DFT results

Calculations on niobium monoxide [Pm-3m] (uniaxially strained by -0.5% along [111]) with N12 yield a lowest zone-centre optic mode frequency (negative when imaginary) of 184.2 cm^-1. With r²SCAN, we obtain for WPd3 [P63/mmc] (at the lattice parameters of WRh3) (remark: without LO-TO splitting) a highest optical phonon frequency at Γ of 250 cm^-1. Calculations on ordered Al0.5Ga1.5Se3 [P1] (at the lattice parameters of AlGa3S6) with B3LYP (remark: without LO-TO splitting) yield a highest optical phonon frequency at Γ of 419 cm^-1. With GGA-PBEsol, we obtain for CuPS3 [P42/mnm] (under an applied pressure of 8 GPa) (remark: without LO-TO splitting) a highest optical phonon frequency at Γ of 584 cm^-1. Calculations on Pb4SSe2Te [P4mm] with r²SCAN yield an effective mass of electrons of 0.67 m_e. Calculations on CaRuCoSi2 [I-4m2] with MACE-MPA-0 (machine-learned potential) yield a mean atomic volume of 16.2 Å³ per atom. With MS-PBEl, we obtain for Mg2HfZrN4 [P2/m] (remark: doubtful) an effective mass of electrons of 0.36 m_e. Calculations on CoCuAl5 [Cm] with EAM (force field) (remark: without LO-TO splitting) yield a highest optical phonon frequency at Γ of 309 cm^-1.